With DFT-r2SCAN, we obtain for diffusive transport of zirconium along the Cu(111)/TiN(111) coincidence interface (TiN terminated by N) (matched at 4:3 surface cells, rotated by 30°, TiN strained by -2.4% and -2.4%) (remark: this method missed its lab check; an idealized interface; may depend on the cell's width) an activation energy for migration of the Zr interstitial or interstitialcy along [-101] of 1.54 eV and an activation energy for migration of the Zr interstitial or interstitialcy along [1-21] of 1.54 eV.